DFT results

- MgLaNi₂Ga₂ in P3̄m1: r²SCAN DOS near EF (about ±0.2 eV) 0.570 states/eV per atom, polarization-averaged intraband plasma energy 4.270 eV, in-plane Drude plasma frequency 4.752 eV, Drude ħω_p (c-axis component) 3.086 eV, direction-averaged resistivity scaling figure of merit (ρ0λ) 14.31 10⁻¹⁶ Ω m², (ρλ)_ab 12.57 10⁻¹⁶ Ω m²
- AuIn₂Sn₂Sb in R3̄m: r2SCAN+SOC (remark: doubtful) DOS near EF (about ±0.2 eV) 0.380 states/eV per atom